amorphous InGaZnO4, O atom (bonded to 3 In and 1 Ga at 1.95 to 2.34 Å), non-defective cell, melt-quench realization 4 by r2SCAN (remark: such values missed their lab check; a learned potential made the glass) => quadrupole coupling C_Q of ¹⁷O 1.76 MHz, field-gradient asymmetry η 0.44